With PET-MAD-S 1.6 (machine-learned potential), we obtain for TiWO₅ (titanium tungsten oxide) in Amm2, No. 38 a V/N of 12.9 A^3/atom. With PET-OMAD-S (machine-learned potential), we obtain for Ti₄Si₃Ge in P2/m, No. 10 a V/N of 14.5 A^3/atom.